Formula; Space group; Functional; Remark; Alloy formation enthalpy from the P63/mmc parent compounds TiO2 and GeO2 [meV/atom]
TiGeO4; P63mc; DFT-LDA; doubtful: the cell and its end members may not have kept one structure; -53.08